perovskite FeSrO3 by hybrid DFT (HSE06) => density of states within about 0.4 eV of the Fermi level 0.078 states/eV per atom, spin polarisation near the Fermi level 98.75 %, shear modulus (Hill average) 103.9 GPa, Young's modulus (Hill average) 258.4 GPa, elastic constant C11 284.6 GPa, elastic constant C12 109.5 GPa
BiNbMg14 in P-6m2, neutral Mg monovacancy (next to 10 Mg and 2 Nb), 48-atom simulation cell by DFT (r2SCAN) => density of states within about 0.4 eV of the Fermi level 0.466 states/eV per atom